Within transition-state theory on r²SCAN+rVV10 (no better than guessing on published processes), the initial uptake of Mo(CO)6 after the inhibitor trimethoxy(phenyl)silane (100 Pa; a layer with a one-molecule gap in each cell wherever it stays) on bare Mo(110) versus amorphous Si3N4 with 4.3 NH2 and 4.3 NH per nm² (precursor at 10 Pa) (remark: this method missed its lab check on sticking probabilities; first steps on ideal surfaces, not a film's selectivity; one patch of a glass that a learned potential made; the slab has a lower form; this approach missed its lab check on selectivity; uptake on Mo(110) may be too high) is found to have a log10 of the uptake selectivity for Mo(110) over Si$_{3}$N$_{4}$ (ratio of rates) at 150 °C of 11.8, a log10 of the uptake selectivity for Mo(110) over Si$_{3}$N$_{4}$ (ratio of rates) at 250 °C of 10.3 and a log10 of the uptake selectivity for Mo(110) over Si$_{3}$N$_{4}$ (ratio of rates) at 350 °C of 9.3.